At the DFT (PBEsol) level, Ag1 Au3 Pd4 V4 (C2) (under biaxial strain of +1% in the (001) plane, other dimensions fixed) (remark: doubtful) shows a mean nearest-neighbour (NN) spacing of 2.711 Å, a min. V–1NN distance of 2.707 Å and a maximum first-shell V–neighbour separation r_max of 2.837 Å. At the PET-OMat-S (machine-learned potential) level, Ca1 Ir1 La1 Pt1 (Amm2) (remark: without LO-TO splitting) shows a highest phonon wavenumber at q = 0 (without LO–TO splitting) of 181 cm⁻¹. According to MACE-MPA-0 (machine-learned potential), ScZn4As2 (P42/mnm) (remark: without LO-TO splitting) has a highest phonon wavenumber at q = 0 (without LO–TO splitting) of 174 cm⁻¹. At the DFT (PBEsol) level, Mo3 W1 (P2/m) ([001] axis strained uniaxially by +1.5%) shows a mean atomic volume of 15.5 Å^3/atom. According to PET-OMat-S (machine-learned potential), Sr2LiPd4Sb3 (P-4m2) has a single-crystal elastic constant C11 of 101.3 GPa, a single-crystal elastic constant C12 of 34.43 GPa, a single-crystal elastic constant C13 of 63.01 GPa, a single-crystal elastic constant C33 of 93.00 GPa and a single-crystal elastic constant C44 of -3.66 GPa. At the hybrid DFT (HSE06) level, Mn2 O6 Ti1 Zn1 (R3) shows a mean atomic volume of 10.3 Å^3/atom. According to DFT (PBEsol), Fe2 Pd1 Pt1 (Pmmm) has an E_f of -0.12 eV per atom. According to rVV10, K1 Sb1 Se1 Te1 (R3m) has a mean atomic volume of 33.3 Å^3/atom.